Computed values

According to HSE06-D3(BJ), the band of the Si-O stretch of OH bonded to Hf and Si (one mode per cell) at the reacting site before the step O-HfBr3* + H2S → O-HfBr2(SH)* + HBr (earlier: HfBr4 binds at O-H and loses Br as HBr) on α-cristobalite SiO2(101) with 4.9 single silanols per nm² (1.6 nm² cell) has a mean bond distance of the stretching bonds of 1.674 Å.